Calculations on the reaction In-O + NH3 → In-NH2 + H-O of one molecule with one In-O bond in a-In₂O₃ (at one 2.1 Å bond picked for a low transition state, with the attacked In bonded to 5 O, and the leaving O to 4 In at angles of 109°, 122° and 123° to the bond, before the molecule comes) with r2SCAN+rVV10 (remark: a learned potential made the glass) yield a Bader charge on the attacked In atom of 1.89 e and a net atomic charge of the leaving O from Bader analysis of -1.26 e.